DFT results

Q: What does DFT-r2SCAN give for a Si_O center in rhombohedral TiBaO₃ (R3m)?
A: The closest silicon–oxygen distance, charge state +6 is 1.67 angstrom, the Si displacement from the ideal lattice site, charge state +6 is 1.97 angstrom, the closest silicon–oxygen distance, charge state +4 is 1.63 angstrom, the Si displacement from the ideal lattice site, charge state +4 is 1.13 angstrom, the closest silicon–oxygen distance, charge state +2 is 1.72 angstrom and the Si displacement from the ideal lattice site, charge state +2 is 1.02 angstrom.

Task: estimate the DFT-HSE06 result for a Si_Zr center in ordered Hf₀.₅Zr₀.₅O₂ (P-1) (chemically ordered alloy) (remark: this charge state isn't settled).
Answer: closest silicon–oxygen distance, charge state +4 1.68 angstrom and Si displacement from the ideal lattice site, charge state +4 0.57 angstrom

Q: What does DFT-HSE06 give for a Si_O center in rhombohedral perovskite AlLaO₃?
A: The closest silicon–oxygen distance, charge state 0 is 1.86 angstrom, the Si displacement from the ideal lattice site, charge state 0 is 0.24 angstrom, the closest silicon–aluminum distance, charge state -2 is 2.18 angstrom and the Si displacement from the ideal lattice site, charge state -2 is 0.02 angstrom.

Task: estimate the DFT-HSE06 result for a Si_O center in cubic La₂O₃ (Ia-3) (remark: this charge state isn't settled).
Answer: closest silicon–oxygen distance, charge state +6 1.63 angstrom, Si displacement from the ideal lattice site, charge state +6 2.54 angstrom, closest silicon–oxygen distance, charge state +5 1.63 angstrom, Si displacement from the ideal lattice site, charge state +5 2.59 angstrom, closest silicon–oxygen distance, charge state +4 1.68 angstrom and Si displacement from the ideal lattice site, charge state +4 2.56 angstrom